DFT results

HZO (space group Pc, No. 7), diffusion of interstitial beryllium, an ordered alloy, path: the lowest for long-range travel along one line, charge +2; HSE06 (remark: not checked against measurements); diffusion barrier: 0.93 eV
H interstitial in amorphous InGaZnO4, hydroxyl on Ga and In (O–metal distances 1.84 and 2.12 Å in that order), charge +1, closest O to H outside the hydroxyl at 1.43 Å; r²SCAN (remark: a learned potential made the glass; this method's wavenumbers just missed their lab check); O-H stretching frequency in the harmonic approximation: 2281 cm-1; O–H bond length: 1.042 Å; Bader charge of H: 0.64 e
dried amorphous SiO2, with strained, exposed Si and 1.4 free OH per nm², reaction [C6H5N]H* + MoCl5 → [C6H5N]MoCl4* + HCl at a full inhibitor layer of aniline (bound by aniline → C6H6N* + H*; 1.4 per nm²), 1.45 nm² cell; r2SCAN+rVV10 (remark: one patch of a glass that a learned potential made; the slab has a lower form); d(H–Cl) of the reacting pair at the TS: 1.51 Å; d(Mo–N) of the reacting pair at the TS: 2.10 Å; d(N–H) of the reacting pair at the TS: 1.41 Å; d(Mo–Cl) of the reacting pair at the TS: 3.34 Å
bare TiN(100) surface, H2O adsorbed on a full inhibitor layer of acetic acid (bound by AcOH → C2H3O2* + ½ H2; 5.6 per nm²), lateral cell area: 1.78 nm²; RPBE//r2SCAN+rVV10 (remark: r2SCAN+rVV10 missed its lab check on layers' densities and losses); energy change on adsorption of the intact molecule (negative if bound): -0.11 eV
amorphous In-Zn mixed oxide with a molar In-to-Zn ratio of 2:1, O atom (bonded to 1 In and 3 Zn at 1.93 to 2.07 Å), quenched structure 2, no defects; HSE06 on r2SCAN geometries (remark: such values missed their lab check; a learned potential made the glass); oxygen-17 quadrupolar coupling C_Q: 2.73 MHz
MoO(OH) adsorbed on Mo/N-terminated β-Mo2N(001); rev-vdW-DF2; minimum Mo(ads)-Mo(surf) bond distance: 2.61 Å; shortest O–Mo bond length between adsorbate and surface: 2.04 Å; longest molybdenum-oxygen bond length in the adsorbate: 2.02 Å; d(O–H) in the adsorbate: 0.97 Å
bcc Mo(211) with one adsorbed Ta atom per cell, 146 Å² surface cell; PBEsol + Boltzmann transport (remark: the same calculation in r2SCAN missed its lab check); 1 - p (0 for a specular surface): 0.642; Δρ·d per surface, thick-film limit, averaged over current directions: 7.16 μΩ cm nm; one surface's contribution to (ρ − ρ_0)d in a thick film with current along [1-1-1]: 6.52 μΩ cm nm; one surface's contribution to (ρ − ρ_0)d in a thick film with current along [01-1]: 7.80 μΩ cm nm; non-specular (diffuse) scattering cross section per defect: 31.4 Å²; defect-induced increase in the resistivity-thickness product, scaled to a defect density of 1 nm⁻²: 3.50 μΩ cm nm
monoclinic gallium oxide, vacant oxygen site next to sulfur on the oxygen site (Va_O–S_O), charge state +2, at two O sites coordinated by 4 Ga at 1.87–2.07 Å and 3 Ga at 1.84–1.94 Å, respectively; r²SCAN (remark: such values missed their lab check); O 1s XPS binding energy shift from the pristine host (initial-state approximation, one atom 2.4 Å away from the defect center): 0.83 eV; O 1s XPS binding energy shift from the pristine host (initial-state approximation, one atom 2.7 Å away from the defect center): 0.50 eV; O 1s XPS binding energy shift from the pristine host (initial-state approximation, one atom 2.8 Å away from the defect center): 0.62 eV; O 1s XPS binding energy shift from the pristine host (initial-state approximation, one atom 3.1 Å away from the defect center): 1.21 eV; initial-state O 1s core-level binding energy shift relative to pristine bulk for an atom 3.5 Å from the defect center (3rd highest value among 3 inequivalent site types at that distance): 0.39 eV; O 1s BE shift vs. defect-free bulk in the initial-state approximation (single atom 3.5 Å from the defect centre, 2nd highest in value of 3 environments at this distance): 0.72 eV
amorphous mixed oxide of indium, gallium and zinc in the atomic proportions 1:4:1, O atom (bonded to 2 In, 1 Ga and 1 Zn; 3.41 Å from the defect) at interstitial H (charge -1; as a hydroxyl; nearest metals Ga at 2.4 Å, Zn at 2.5 Å, Zn at 2.5 Å, Ga at 2.8 Å and In at 3.0 Å); LAK on r2SCAN geometries (remark: such values missed their lab check; a learned potential made the glass; it may ionize in a larger cell; metals trap two of the electrons, and in HSE06 such forms are almost never as stable as charge +1); oxygen-17 quadrupolar coupling C_Q: 1.85 MHz
amorphous In-Ga-Zn oxide (In:Ga:Zn = 3:1:2), O atom (bonded to 2 In and 1 Ga; 3.59 Å from the defect) at interstitial H (charge +1; as a hydroxyl; nearest metals Zn at 2.3 Å, Ga at 2.4 Å, Zn at 2.7 Å, In at 2.8 Å and Ga at 2.9 Å); HSE06 on r2SCAN geometries (remark: such values missed their lab check; a learned potential made the glass); oxygen-17 quadrupolar coupling C_Q: -3.47 MHz
Zr4Al3 (space group P6/mmm), Al on Zr's site, site of multiplicity 2 and symmetry -6m2; r2SCAN + dilute-defect thermodynamics with r2SCAN vibrations (remark: not checked against measurements; uses lower magnetic states in which it wasn't relaxed); base-10 logarithm of the equilibrium number of defects per lattice site at 400 °C in the stoichiometric compound: -11.0; base-10 logarithm of the equilibrium number of defects per lattice site at 400 °C in off-stoichiometric material with 0.2 at.% excess aluminum: -2.8; base-10 logarithm of the equilibrium number of defects per lattice site at 400 °C in off-stoichiometric material with 0.2 at.% excess zirconium: -19.2
Σ83 (735)[11-2] symmetric tilt grain boundary in rock-salt TiC; RPBE (remark: not checked against measurements); γ_GB: 2.387 J/m²
amorphous mixed oxide of indium, gallium and zinc in the atomic proportions 5:1:6, In atom (bonded to 6 O at 2.07 to 2.63 Å), quenched structure 3, no defects; HSE06 on r2SCAN geometries (remark: such values missed their lab check, which had only other elements; a learned potential made the glass); nuclear quadrupole interaction constant C_Q(¹¹⁵In): -334 MHz
Si(001)-(2×1):H surface (termination intact outside the sites involved), band of the antisymmetric deformation of CH3 bonded to Ge (2 modes per cell) at the reacting site after the step SiH3CH3(g) → SiH3* + CH3* (at the two atoms of one dimer (bare Ge and bare Ge)), lateral cell size 2.4 nm²; GGA-PBEsol (remark: the product may have lower forms); mean harmonic wavenumber weighted by IR intensity: 1377 cm-1
the aqueous equilibrium [Cd(C2H3N3)(H2O)5]²⁺ ⇌ [Cd(C2H2N3)(H2O)5]⁺ + H⁺, ligand, in any protonation state: 1,2,4-triazole; LC-ωPBE-D3(BJ)/SMD//B3LYP-D4 with no outer waters and a literature proton hydration energy (remark: the same calculation in ωB97M-V/SMD missed its lab check; the method's mean absolute error on like measurements is 4.1 log units); acid dissociation constant (pKa) at 25 °C: 9.3
a-ZrO2 on a-Al2O3, Al atom (bonded to 5 O at 1.78 to 1.97 Å; 1.7 Å from the defect's centre; 3.0 Å into the amorphous Al2O3 from the interface) at an O vacancy (charge +2; 3.1 Å into the amorphous Al2O3 from the interface) in a stack; PBEsol ΔSCF on HSE06 geometries (remark: atoms' shifts narrowly missed their lab check; one small model of the interface; includes a wider rearrangement of the stack; atoms move off their sites; the defect has rebonded away from its first site; the frozen core made Al's shifts 12% off in test molecules); Al 2p core-level shift relative to the same atom in the defect-free structure: 1.04 eV; Al 2p binding-energy shift excluding final-state screening, vs. the same atom with no defect: 1.08 eV; final-state term of ΔE_B(Al 2p) relative to the same atom in the defect-free model: -0.04 eV
cobalt (space group P63/mmc, No. 194), cleavage along a (0001) plane doped with Li at Co sites, 4.78 Li atoms/nm² (1 per 4 primitive surface cells), charge-neutral supercell, cleaved between atomic layers 1.98 Å apart; RPBE on rescaled PBEsol geometries (remark: not checked against measurements); ideal work of separation to form two relaxed surfaces: 3.27 J/m²
the gas-phase dissociative ionization e⁻ + ZrCl(OH) → Zr(OH)⁺ + Cl + 2 e⁻; ωB97M-V//ωB97X-D3(BJ) (remark: not checked against measurements; a ground state's spin is unsure); thermodynamic energy threshold E_thr at 0 K: 11.33 eV
Si(SiH3)(OH)2-SiH3 in water, dash indicates the target bond, before onset of attack; ωB97M-V/SMD//B3LYP-D4; Wiberg index of the scissile Si–Si bond to the leaving group: 0.93; partial charge on the central Si from IAO population analysis: 1.08 e; IAO partial charge of the leaving silicon atom: 0.33 e; highest occupied molecular orbital (HOMO) energy: -9.265 eV; E_LUMO (possibly a diffuse state): 0.773 eV
a-Si3N4 surface bearing 4.3 NH2 groups and 4.3 NH groups per nm², HfCl4 adsorbed on a full inhibitor layer of acetic acid (bound by AcOH + NH2* → C2H3O2* + NH3; 4.3 per nm²), supercell area 1.16 nm², p_gas = 10 Pa; transition-state theory on r2SCAN+rVV10 (remark: not checked against measurements; one patch of a glass that a learned potential made; the slab has a lower form; with estimated vibrations); log10 of the equilibrium fractional coverage by the intact molecule at 250 °C, ignoring reactions: 0.0
4H-silicon carbide, oxygen interstitial next to phosphorus on the silicon site (O_i–P_Si), 4H polytype, charge +1, on the Si site with 4 C at 1.88 to 1.89 Å and the C site with 4 Si at 1.88 to 1.90 Å, atom: O with 1 C at 1.40 Å and 2 Si at 1.61 to 2.01 Å, part of the defect; r²SCAN; O Bader charge q (ground state): -1.47 e
hexagonal close-packed ruthenium, vacancy-assisted diffusion of substitutional aluminum on ruthenium sites, path: the lowest for long-range travel; RPBE (remark: a rival form or path lies close; the same calculation in PBEsol missed its lab check); migration volume (positive if pressure raises the barrier): 1.8 Å3; rate of change of the diffusion barrier with equibiaxial tensile strain in the (001) plane: -78 meV/%; lower limit over orientations of the slope of hopping barrier versus tensile strain, uniaxial loading along [100]: -61 meV/%; maximum strain derivative of the migration barrier over orientations, uniaxial stress along [100] (tensile strain positive): 24 meV/%
SiBrI3* → SiI3* + Br* on the Si-terminated NbSi2(10-12) surface; r2SCAN+rVV10//rev-vdW-DF2 (remark: the same calculation in rev-vdW-DF2 missed its lab check; the path may rise further; it probably has a faster way to split; only an estimate, as no saddle converged; further bonds break past the saddle); activation energy (E_a) relative to the adsorbed reactant state: 0.15 eV; apparent activation energy relative to the gas-phase reactant: -0.65 eV
gas-phase reaction e + SnCl2(AsH3) → SnCl(AsH3) + Cl⁺ + 2e; ωB97M-V//ωB97X-D3(BJ) (remark: not checked against measurements); thermodynamic energy threshold E_thr at 0 K: 16.98 eV
lithium aluminide (space group Fd-3m, No. 227), vacant lithium site (Va_Li); RPBE (remark: the same calculation in r2SCAN missed its lab check on diffusion in compounds); diffusion barrier: 0.11 eV
the gas-phase ion-pair formation e⁻ + [MgF2]2 → MgF2⁺ + MgF2⁻ + e⁻; PBE0-D3(BJ)//ωB97X-D3(BJ) (remark: not checked against measurements); thermodynamic energy threshold E_thr at 0 K: 14.14 eV
SiCl4 adsorbed on Si-terminated C49-TiSi2(021) (axes a < c < b); detailed balance with unit sticking on rev-vdW-DF2 (remark: this method missed its lab check on binding energies); base-10 logarithm of the desorption rate constant in s⁻¹ at 200 °C: 12.6; base-10 logarithm of the desorption rate constant in s⁻¹ at 300 °C: 13.0; base-10 logarithm of the desorption rate constant in s⁻¹ at 400 °C: 13.3
bare Ru(0001) versus amorphous SiO2 with 4.1 OH per nm², initial uptake of (2,4-dimethylpentadienyl)(ethylcyclopentadienyl)ruthenium after the inhibitor bis(dimethylamino)dimethylsilane (100 Pa; a full layer wherever it stays), precursor at 10 Pa; transition-state theory on optB88-vdW//r2SCAN+rVV10 (no better than guessing on published processes) (remark: r2SCAN+rVV10 missed its lab check on sticking probabilities; first steps on ideal surfaces, not a film's selectivity; one patch of a glass that a learned potential made; the slab has a lower form; this approach missed its lab check on selectivity; uptake on Ru(0001) may be too high; uptake on SiO2 is rough); decadic logarithm of the uptake rate ratio r(Ru(0001))/r(SiO2) at 150 °C: 10.3; decadic logarithm of the uptake rate ratio r(Ru(0001))/r(SiO2) at 250 °C: 7.2; decadic logarithm of the uptake rate ratio r(Ru(0001))/r(SiO2) at 350 °C: 5.1
amorphous Ga-Zn oxide (Ga:Zn = 1:1), O atom (bonded to 1 Ga and 3 Zn; 3.41 Å from the defect) at an O vacancy (charge +2; the missing O was bonded to 2 Ga and 1 Zn; nearest metals Ga at 1.9 Å, Ga at 2.0 Å, Zn at 2.2 Å, Zn at 3.1 Å and Ga at 3.2 Å); HSE06 on r2SCAN geometries (remark: such values missed their lab check; a learned potential made the glass); oxygen-17 quadrupolar coupling C_Q: 2.61 MHz
reaction Si(OH)3-SiH3 + H2O (Si-Si cleavage, aqueous, Si cluster model), no further explicit waters, etchant at 1 mol/L, direct path with no adduct; DLPNO-CCSD(T)/CBS//B3LYP-D4 plus ωB97M-V/SMD solvation (remark: this method missed its lab check); G(reactant complex) − G(separated reactants) at 25 °C: 8.6 kJ mol⁻¹; Gibbs energy of the transition state relative to the separated reactants (Si-O forms, Si-Si breaks and H transfer, 25 °C): 159.5 kJ/mol; relative Gibbs energy of the post-reaction complex (25 °C, separated reactants as zero): -97.0 kJ mol⁻¹
zinc-blende indium phosphide (space group F-43m, No. 216), scandium on the indium site (Sc_In); r2SCAN+rVV10 with HSE06 band edges; only thermodynamically stable charge state: 0.00 e
single tin atom substituted into the iridium lattice 1.8 Å beneath the (100) face; BEEF-vdW on rescaled rev-vdW-DF2 geometries (remark: the same calculation in rev-vdW-DF2 missed its lab check on pure metals; the real surface reconstructs, unlike this one); Sn-for-Ir substitution energy vs. α-Sn(s) and Ir(s): 0.61 eV; segregation energy relative to the equivalent site 3.8 Å below the surface (negative if this site is favored): -0.01 eV